Computed values

rev-vdW-DF2 run on the reaction Rh(EtCp)(chd)* → Rh(cyclo[CH2CHCHCHCHCH])(EtCp)* + H* on Rh(111) precovered with 1.3 (EtCp) per nm², 1.57 nm² cell, chd: 1,3-cyclohexadiene (remark: this method missed its lab check on clean surfaces' barriers) finished: activation barrier relative to the adsorbed reactant = 0.73 eV, change in apparent activation energy relative to the clean surface, both measured from the gas phase = 0.28 eV
rev-vdW-DF2 run on the reaction Hf(CH3O)(MeCp)2(CH3)* → Hf(MeCp)2(CH3)* + CH3O* on Si-terminated HfSi(210) (axes b < c < a) (remark: this method missed its lab check; DFT didn't follow the whole path) finished: activation barrier relative to the adsorbed reactant = 0.37 eV, transition-state energy referenced to the vapor-phase reactant = -1.54 eV
rev-vdW-DF2 run on the reaction SiH3Cl* → SiH3* + Cl* on Si-terminated TaSi2(10-12) precovered with 3.9 N(CH3)2 per nm², 1.53 nm² cell (remark: this method missed its lab check on clean surfaces' barriers; a pose with a barely broken bond is lower; an adsorbed state may be short-lived; the layer rearranges into a higher form than its reference, and a lower one may exist) finished: activation barrier relative to the adsorbed reactant = 0.96 eV
rev-vdW-DF2 run on CH3OH* dissociation to CH2OH* + H* on CO/Mo(110) with 12.5 CO species/nm², 1.12 nm² cell (remark: this method missed its lab check on clean surfaces' barriers) finished: activation barrier relative to the adsorbed reactant = 1.06 eV, activation barrier for the back reaction starting from separately adsorbed products = 0.74 eV, transition-state energy referenced to the vapor-phase reactant = 0.56 eV, change in apparent activation energy relative to the clean surface, both measured from the gas phase = 0.70 eV